Computed values

NbSiC2 (P3m1)
functional: PBE
formation energy from the elements: 0.01 eV atom⁻¹

CuGeAs (F-43m)
functional: r²SCAN
formation energy from the elements: 0.18 eV atom⁻¹

PbGe9 (R3m)
functional: SCAN
formation energy from the elements: 0.08 eV atom⁻¹

Ni3Fe (Fm-3m)
functional: r²SCAN
remark: doubtful: it includes the strain energy of another functional's geometry
formation energy from the elements: 0.01 eV atom⁻¹

Bi6SSe4Te4, isolated sheet
functional: WC
remark: doubtful: it includes the strain energy of another functional's geometry
formation energy from the elements: -0.28 eV atom⁻¹

Co2Cu (I4/mmm)
functional: SevenNet-0 (machine-learned potential)
formation energy from the elements: 0.67 eV atom⁻¹

SnBiSbTe4 (R3m)
functional: optB86b-vdW
formation energy from the elements: -0.22 eV atom⁻¹

GeBi2Te4 (I-4m2)
functional: LAK
remark: doubtful: it includes the strain energy of another functional's geometry
formation energy from the elements: 0.10 eV atom⁻¹
lab value: GeBi2Te4 (R-3m): formation enthalpy = -149.8 kJ/mol (298 K, EMF)

Ag2TaNbO6 (R3)
functional: MACE-MPA-0 (machine-learned potential)
formation energy from the elements: -2.04 eV atom⁻¹

BeCd2Te3 (P3m1)
functional: PBE+D3
formation energy from the elements: -0.31 eV atom⁻¹

In2Ga2SSe3 (P3m1)
functional: MACE-MPA-0+D3(BJ) (machine-learned potential)
formation energy from the elements: -0.55 eV atom⁻¹

CuScHfTiO6 (R3)
functional: SevenNet-l3i5 (machine-learned potential)
formation energy from the elements: -2.82 eV atom⁻¹